Calculations on CH2F2 on α-cristobalite SiO2(101) with 4.9 single silanols per nm² (adsorbed as the whole molecule, 0.61 per square nanometre) with HSE06-D3//r2SCAN+rVV10 (remark: the same calculation in r2SCAN+rVV10 missed its lab check) yield an adsorption energy (negative if bound) of -0.32 eV.